- In2SbAs in P-4m2, P-4m2 order with 67% unlike pairs: DFT-PBE total energy minus that of the P-4m2 configuration in which 33% of pairs are unlike 3.425 meV/atom